Within r2SCAN+rVV10, AlMe3 adsorbed on bare RuAl(110) (coverage 1.00 per nm², intact) (remark: this method missed its lab check) is found to have an E_ad with ½ E(Al2Me6) as the gas-phase reference of -1.59 eV.